diantimony triselenide (Sb2Se3) (space group Pnma), 2D slab, 2-layer | HSE06@PBE | electron affinity 4.02 eV [observed: Sb2Se3 (Pnma): electron affinity = 4.15 eV]
GaSBr (space group Pmmn), sheet, 1 layer | LDA | electron affinity 5.25 eV
Y2Sc2InN5 (space group I4/mmm), (1 1 0) face, 7.1 Å thick layer | LDA | electron affinity 3.37 eV
rock-salt BaSe (space group Fm-3m), (110) surface, 13.9 Å film | PBEsol+D3 | electron affinity 2.18 eV [observed: BaSe (cubic, Fm-3m): electron affinity = 0.95 eV (298 K)]
Ga2AlPAs2 (space group Imm2), (0 1 0) face, 12.0 Å thick layer | PBE | electron affinity 4.11 eV
BiSbS3 (space group R3m), sheet, 2 layers | HSE06@PBE (remark: doubtful) | electron affinity 5.01 eV
ZnO (space group P42/mnm), (110) surface, 17.6 Å film | r²SCAN+D3(BJ) | electron affinity 4.72 eV [observed: ZnO (hexagonal, P63mc): electron affinity = 4.57 eV]
GeSi5 (space group Imm2), (1 0 0) face, H-passivated thin film, t = 7.8 Å | PBE | electron affinity 3.34 eV